Simulation summary

ZrAu$_2$Zn$_6$ [No. 12] by DFT (r2SCAN) => spectral reflectance R(λ) at 450 nm 61 %, spectral reflectance R(λ) at 550 nm 60 %, spectral reflectance R(λ) at 633 nm 61 %, spectral reflectance R(λ) at 650 nm 62 %
Sr$_3$Zn$_4$Ga$_2$ [No. 12] by DFT (r2SCAN) => spectral reflectance R(λ) at 450 nm 33 %, spectral reflectance R(λ) at 550 nm 60 %, spectral reflectance R(λ) at 633 nm 71 %, spectral reflectance R(λ) at 650 nm 72 %